ZrCo2Si2 [I4/mmm, no. 139], Ge-for-Co substitution (Ge_Co), 1 in every 10 substituted by DFT-PBEsol → energy of substitution 2.27 eV
auricupride (Cu3Au), Fe-for-Cu substitution (Fe_Cu), 1 in every 24 substituted by MACE-MPA-0 (machine-learned potential) → energy of substitution 0.71 eV
In2SbBi [P-4m2, no. 115], Al-for-In substitution (Al_In), 1 in every 16 substituted by DFT-PBEsol → energy of substitution 0.04 eV
PtY5Se4 [Fmmm, no. 69], P-for-Se substitution (P_Se) (site 1 of 2), 1 in every 12 substituted by DFT-PBEsol → energy of substitution 0.32 eV